First-principles data

transition-state theory on optB88-vdW//r2SCAN+rVV10 predicts that (diisopropylamino)silane adsorbed on a full inhibitor layer of (dimethylamino)trimethylsilane (bound by SiMe3(NMe2) → SiC5H14N* + ½ H2; 2.0 per nm²) on clean W(110) surface (1.48 nm² cell, gas at 10 Pa) (remark: not checked against measurements; the inhibitors move aside, over an unknown barrier; with estimated vibrations) has a log10 of the equilibrium fractional coverage by the intact molecule, ignoring reactions (250 °C) of -4.9. harmonic transition-state theory on r2SCAN+rVV10//rev-vdW-DF2 predicts that CH3CH* → CH3* + CH* over the Si-terminated (011) facet of RhSi (MnP-type structure, b < a < c) (remark: the same calculation in rev-vdW-DF2 missed its lab check on barriers) has a log10 of the forward rate constant in s⁻¹ (200 °C) of -7.8, a log10 of the forward rate constant in s⁻¹ (300 °C) of -4.1, a log10 of the forward rate constant in s⁻¹ (400 °C) of -1.5 and a log10 of the backward rate constant in s⁻¹ (300 °C, per site at unit coverages) of -3.5. PBEsol with a finer k-mesh on r2SCAN+rVV10 geometries predicts that ferroelectric t-PbTiO3(001) (P4mm) between (001)-oriented platinum plates with no voltage across them (25 cation planes thick, ending in TiO2, fcc Pt strained to fit the film, abrupt single-domain model) (remark: the same calculation in HSE06 missed its lab check; a band edge may be pinned at the Fermi level) has an electron barrier (interface that the polarization points away from) of 0.72 eV, an electron barrier (interface that the polarization points toward) of 0.26 eV, a hole barrier (interface that the polarization points away from) of 0.97 eV and a hole barrier (interface that the polarization points toward) of 1.43 eV. r2SCAN ΔSCF on r2SCAN+rVV10 geometries gives an F atom (bonded to Ti; one of 2 alike) of intact adsorbed TiF4 on bare Ir(111) (coverage 0.98 per nm²) (remark: not checked against measurements) a core-level F 1s binding-energy shift (relative to F bonded to Ti in gaseous TiF4, after adding the adsorbate-free surface's work function) of -3.99 eV, an initial-state part of the F 1s shift (relative to F bonded to Ti in gaseous TiF4, after adding the adsorbate-free surface's work function) of -1.37 eV and a final-state (screening) part of the F 1s shift (relative to F bonded to Ti in gaseous TiF4, after adding the adsorbate-free surface's work function) of -2.62 eV.